compound, system, functional, remark, GS spin multiplicity
gaseous PtCl2(PMe3)⁺, cation of: dichloro(trimethylphosphine)platinum, ωB97M-V//ωB97X-D3(BJ), -, 2
gaseous In(NMe3)⁻, "in loosely held pieces, anion of: (trimethylamine)indium", ωB97M-V//ωB97X-D3(BJ), -, 3
gaseous NiF(iPr-amd), "name: (N,N'-diisopropylacetamidinato)fluoronickel", ωB97M-V//ωB97X-D3(BJ), -, 3
gaseous MnCp(CO)(NH3)⁺, cation of: ammine(carbonyl)(cyclopentadienyl)manganese, ωB97M-V//ωB97X-D3(BJ), a ground state's spin is unsure, 6
gaseous CrCp(OH)⁻, anion of: (cyclopentadienyl)(hydroxo)chromium, ωB97M-V//ωB97X-D3(BJ), -, 6
gaseous MoBrCl4, -, ωB97M-V//ωB97X-D3(BJ), -, 2
gaseous Rh(iPr-amd)(C2H4)⁺, "cation of: (N,N'-diisopropylacetamidinato)(ethylene)rhodium", ωB97M-V//ωB97X-D3(BJ), -, 2
gaseous Cu(CH3N(CH3)NH)(acac), acac: acetylacetonate, ωB97M-V//ωB97X-D3(BJ), -, 2
gaseous RhO(hfac)(CO), hfac: hexafluoroacetylacetonate, ωB97M-V//ωB97X-D3(BJ), -, 3
gaseous Ni(CH3)2, -, ωB97M-V//ωB97X-D3(BJ), a ground state's spin is unsure, 3
gaseous CoCp(CO)(NCMe), name: (acetonitrile)(carbonyl)(cyclopentadienyl)cobalt, ωB97M-V//ωB97X-D3(BJ), a ground state's spin is unsure, 1